reaction Ru(cymene)* → Ru* + cymene* on Ru(10-15), cymene: p-cymene by harmonic transition-state theory on optB88-vdW//rev-vdW-DF2 (remark: the same calculation in rev-vdW-DF2 missed its lab check on barriers; DFT didn't follow the whole path; an earlier saddle may be higher) => base-10 logarithm of the forward reaction rate constant in s⁻¹ at 200 °C 1.3, base-10 logarithm of the forward reaction rate constant in s⁻¹ at 300 °C 3.5, base-10 logarithm of the forward reaction rate constant in s⁻¹ at 400 °C 5.0, log10 of the reverse rate coefficient in s⁻¹ per surface site at 300 °C, for unit coverages of the reacting species 5.0
the reaction CCHCH2CH(O)CHC* + O* → CCHCH(O)CH2CC* + OH* on W(110) by harmonic transition-state theory on RPBE//rev-vdW-DF2 => log10 of the forward rate constant in s⁻¹ at 200 °C, per site at unit coverages -4.1, log10 of the forward rate constant in s⁻¹ at 300 °C, per site at unit coverages -1.1, log10 of the forward rate constant in s⁻¹ at 400 °C, per site at unit coverages 1.0, log10 of the reverse rate coefficient in s⁻¹ per surface site at 300 °C, for unit coverages of the reacting species 2.7